According to r2SCAN shifted to the HSE06 gap, TcRb2H9 (P-62m) has a refractive index n (λ → ∞) of 1.70, an optical dielectric constant of 2.90, a refractive index at 589 nm of 1.73, an optical birefringence (λ → ∞) of 0.001, a Δn(589 nm) of 0.000 and a V-number of 36.

At the r2SCAN+rVV10 shifted to the HSE06 gap level, As2TeSe2 (R3m) shows a refractive index n (λ → ∞) of 5.68, an optical dielectric constant of 32.2, a refractive index at 589 nm of 6.17, an optical birefringence (λ → ∞) of 0.746, a Δn(589 nm) of 1.410 and a direct absorption edge (α = 1 μm⁻¹) of 0.96 eV.

At the r2SCAN shifted to the HSE06 gap level, Cr2AgKO7 (Pnma) shows a refractive index n (λ → ∞) of 2.26, an optical dielectric constant of 5.13, a refractive index at 589 nm of 2.62, an optical birefringence (λ → ∞) of 0.497, a Δn(589 nm) of 1.068 and a direct absorption edge (α = 1 μm⁻¹) of 2.50 eV.

At the r2SCAN shifted to the HSE06 gap level, GdY2N3 (P-3m1) shows a refractive index n (λ → ∞) of 3.01, an optical dielectric constant of 9.06, a refractive index at 589 nm of 3.02, an optical birefringence (λ → ∞) of 0.014, a Δn(589 nm) of 0.005 and a direct absorption edge (α = 1 μm⁻¹) of 1.17 eV.

Measurements on Na2Cu(SO4)2·2H2O (P21/c) find a refractive index of 1.578 (kroehnkite, at 589 nm, biaxial crystal). At the r2SCAN shifted to the HSE06 gap level, Na2Cu(SO4)2·2H2O (P21/c) shows a refractive index n (λ → ∞) of 1.57, an optical dielectric constant of 2.46, a refractive index at 589 nm of 1.58, an optical birefringence (λ → ∞) of 0.067, a Δn(589 nm) of 0.075 and a V-number of 59.

Experiment gives AgSbS2 (miargyrite, C2/c) a size of the birefringence of 0.45 (at 589 nm). According to r2SCAN+rVV10 shifted to the HSE06 gap, AgSbS2 (silver antimony disulfide) (P21/m) has a refractive index n (λ → ∞) of 3.28, an optical dielectric constant of 10.8, a refractive index at 589 nm of 4.06, an optical birefringence (λ → ∞) of 0.375, a Δn(589 nm) of 0.933 and a direct absorption edge (α = 1 μm⁻¹) of 1.80 eV.

At the r2SCAN+rVV10 shifted to the HSE06 gap level, (H3O)Nd(SO4)2 (P21/c) shows a refractive index n (λ → ∞) of 1.67, an optical dielectric constant of 2.79, a refractive index at 589 nm of 1.68, an optical birefringence (λ → ∞) of 0.023, a Δn(589 nm) of 0.025 and a V-number of 73.

According to r2SCAN+rVV10 shifted to the HSE06 gap, C18H32Cl2N12O4Zn (P-1) has a refractive index n (λ → ∞) of 1.66, an optical dielectric constant of 2.77, a refractive index at 589 nm of 1.69, an optical birefringence (λ → ∞) of 0.040, a Δn(589 nm) of 0.042 and a V-number of 38.

At the r2SCAN shifted to the HSE06 gap level, CaAg2C2O6 (R-3) shows a refractive index n (λ → ∞) of 1.77, an optical dielectric constant of 3.12, a refractive index at 589 nm of 1.79, an optical birefringence (λ → ∞) of 0.173, a Δn(589 nm) of 0.187 and a V-number of 42.

At the r2SCAN+rVV10 shifted to the HSE06 gap level, C12H11CdN5O6 (P-1) shows a refractive index n (λ → ∞) of 1.72, an optical dielectric constant of 2.97, a refractive index at 589 nm of 1.76, an optical birefringence (λ → ∞) of 0.244, a Δn(589 nm) of 0.272 and a V-number of 30.

At the r2SCAN shifted to the HSE06 gap level, Li2Ti2Pt2GaAl (P-4m2) shows a refractive index n (λ → ∞) of 4.11, an optical dielectric constant of 16.9, a refractive index at 589 nm of 6.42, an optical birefringence (λ → ∞) of 0.002, a Δn(589 nm) of 0.041 and a direct absorption edge (α = 1 μm⁻¹) of 2.08 eV.

At the r2SCAN+rVV10 shifted to the HSE06 gap level, Cu2CsSbCl6 (R-3) shows a refractive index n (λ → ∞) of 1.88, an optical dielectric constant of 3.53, a refractive index at 589 nm of 1.96, an optical birefringence (λ → ∞) of 0.129, a Δn(589 nm) of 0.166 and a V-number of 13.

Experimentally, LuPO4 (I41/amd) has a refractive index of 1.675 (at 589 nm, in the basal plane). According to r2SCAN shifted to the HSE06 gap, zircon-type LuPO4 (I41/amd) has a refractive index n (λ → ∞) of 1.76, an optical dielectric constant of 3.10, a refractive index at 589 nm of 1.78, an optical birefringence (λ → ∞) of 0.066, a Δn(589 nm) of 0.068 and a V-number of 75.

At the r2SCAN+rVV10 shifted to the HSE06 gap level, C2H5N9O (P21/c) shows a refractive index n (λ → ∞) of 1.72, an optical dielectric constant of 2.96, a refractive index at 589 nm of 1.75, an optical birefringence (λ → ∞) of 0.400, a Δn(589 nm) of 0.428 and a V-number of 35.

According to r2SCAN shifted to the HSE06 gap, KUSiO5(OH) (P21) has a refractive index n (λ → ∞) of 1.71, an optical dielectric constant of 2.91, a refractive index at 589 nm of 1.74, an optical birefringence (λ → ∞) of 0.086, a Δn(589 nm) of 0.072 and a V-number of 31.

At the r2SCAN shifted to the HSE06 gap level, iodide sodalite (Al3Na4Si3O12I) shows a refractive index n (λ → ∞) of 1.54, an optical dielectric constant of 2.38, a refractive index at 589 nm of 1.56, a V-number of 48, a direct absorption edge (α = 1 μm⁻¹) of 5.49 eV and a theoretical onset energy in excess of the band gap Eg of 0.02 eV.

According to r2SCAN shifted to the HSE06 gap, EuK2Si4O10F (P21/m) has a refractive index n (λ → ∞) of 1.50, an optical dielectric constant of 2.24, a refractive index at 589 nm of 1.51, an optical birefringence (λ → ∞) of 0.033, a Δn(589 nm) of 0.035 and a V-number of 82.

According to r2SCAN+rVV10 shifted to the HSE06 gap, OsTl3Br2Cl6 (C2/m) has a refractive index n (λ → ∞) of 2.87, an optical dielectric constant of 8.23, a refractive index at 589 nm of 2.02, an optical birefringence (λ → ∞) of 0.550, a Δn(589 nm) of 0.244 and a direct absorption edge (α = 1 μm⁻¹) of 0.83 eV.

At the r2SCAN+U shifted to the HSE06 gap level, Ag2CoAlF7 (P-1) shows a refractive index n (λ → ∞) of 1.58, an optical dielectric constant of 2.48, a refractive index at 589 nm of 1.59, an optical birefringence (λ → ∞) of 0.006, a Δn(589 nm) of 0.007 and a V-number of 53.

At the r2SCAN+rVV10 shifted to the HSE06 gap level, Mg2TlCs2Br7 (I4/mmm) shows a refractive index n (λ → ∞) of 1.85, an optical dielectric constant of 3.42, a refractive index at 589 nm of 1.89, an optical birefringence (λ → ∞) of 0.001, a Δn(589 nm) of 0.001 and a V-number of 28.

At the r2SCAN+rVV10 shifted to the HSE06 gap level, C12H44N4O16P4 (P-1) shows a refractive index n (λ → ∞) of 1.55, an optical dielectric constant of 2.39, a refractive index at 589 nm of 1.55, an optical birefringence (λ → ∞) of 0.010, a Δn(589 nm) of 0.010 and a V-number of 83.

As measured, Tl2SeO4 (Pnma) has a refractive index of 1.959 (orthorhombic, at 589 nm, middle principal value). At the r2SCAN shifted to the HSE06 gap level, Tl2SeO4 (Pnma) shows a refractive index n (λ → ∞) of 1.97, an optical dielectric constant of 3.89, a refractive index at 589 nm of 2.03, an optical birefringence (λ → ∞) of 0.025, a Δn(589 nm) of 0.028 and a V-number of 25.

At the r2SCAN shifted to the HSE06 gap level, RuSr4O6 (R-3c) shows a refractive index n (λ → ∞) of 2.06, an optical dielectric constant of 4.24, a refractive index at 589 nm of 2.17, an optical birefringence (λ → ∞) of 0.035, a Δn(589 nm) of 0.023 and a direct absorption edge (α = 1 μm⁻¹) of 2.18 eV.

At the r2SCAN+rVV10 shifted to the HSE06 gap level, Rb2KBi2Cl9 (P321) shows a refractive index n (λ → ∞) of 1.86, an optical dielectric constant of 3.47, a refractive index at 589 nm of 1.93, an optical birefringence (λ → ∞) of 0.002, a Δn(589 nm) of 0.005 and a V-number of 18.

According to r2SCAN+U shifted to the HSE06 gap, V3SrO8 (C2/m) has a refractive index n (λ → ∞) of 2.06, an optical dielectric constant of 4.23, a refractive index at 589 nm of 2.13, an optical birefringence (λ → ∞) of 0.062, a Δn(589 nm) of 0.087 and a direct absorption edge (α = 1 μm⁻¹) of 2.75 eV.

At the r2SCAN+U shifted to the HSE06 gap level, VScO3 (R-3) shows a refractive index n (λ → ∞) of 2.14, an optical dielectric constant of 4.56, a refractive index at 589 nm of 2.23, an optical birefringence (λ → ∞) of 0.102, a Δn(589 nm) of 0.144 and a V-number of 11.

According to r2SCAN shifted to the HSE06 gap with spin–orbit coupling, AuAsAt (P-1) has a refractive index n (λ → ∞) of 3.73, an optical dielectric constant of 13.9, a refractive index at 589 nm of 3.40, an optical birefringence (λ → ∞) of 0.935, a Δn(589 nm) of 1.036 and a direct absorption edge (α = 1 μm⁻¹) of 1.06 eV.

At the r2SCAN shifted to the HSE06 gap with spin–orbit coupling level, BiBaO2I (Cmcm) shows a refractive index n (λ → ∞) of 2.11, an optical dielectric constant of 4.45, a refractive index at 589 nm of 2.19, an optical birefringence (λ → ∞) of 0.125, a Δn(589 nm) of 0.139 and a V-number of 20.

At the r2SCAN shifted to the HSE06 gap level, AgTeO4 (C2/c) shows a refractive index n (λ → ∞) of 2.58, an optical dielectric constant of 6.67, a refractive index at 589 nm of 4.14, an optical birefringence (λ → ∞) of 1.054, a Δn(589 nm) of 2.589 and a direct absorption edge (α = 1 μm⁻¹) of 1.86 eV.

When OsK2O2Cl4 (I4/mmm) is measured, the refractive index is 1.665 (tetragonal, single crystal, at 589.3 nm, along c). At the r2SCAN shifted to the HSE06 gap level, OsK2O2Cl4 (I4/mmm) shows a refractive index n (λ → ∞) of 1.87, an optical dielectric constant of 3.49, a refractive index at 589 nm of 1.93, an optical birefringence (λ → ∞) of 0.227, a Δn(589 nm) of 0.273 and a V-number of 20.

At the r2SCAN+rVV10 shifted to the HSE06 gap level, CsCaCuBr4 (P21/m) shows a refractive index n (λ → ∞) of 1.82, an optical dielectric constant of 3.32, a refractive index at 589 nm of 1.86, an optical birefringence (λ → ∞) of 0.038, a Δn(589 nm) of 0.041 and a V-number of 32.

At the r2SCAN+U shifted to the HSE06 gap level, Fe2Si2O7 (P21/c) shows a refractive index n (λ → ∞) of 1.66, an optical dielectric constant of 2.77, a refractive index at 589 nm of 1.70, an optical birefringence (λ → ∞) of 0.032, a Δn(589 nm) of 0.039 and a V-number of 24.